DFT results

Formula & Symmetry & Case & Method & Remark & ²⁹Si principal hyperfine coupling constant (smallest in magnitude) [MHz] & Intermediate-magnitude principal value of the ²⁹Si hyperfine tensor [MHz] & Silicon-29 hyperfine interaction along the principal axis of strongest coupling [MHz] \\
\hline
beta-Si3N4 & P6_3/m, no. 176 & As atom occupying a Si lattice site (AsSi), charge 0, spin 1/2, about Cs symmetry, nucleus: Si with 4 N at 1.68 to 1.73 Å, 3.02 Å from the atom with the most spin, mean of 2 alike & HSE06 & this charge is never the stable one; the isotropic part lacks core polarization & -15.5 & -15.5 & -25.5 \\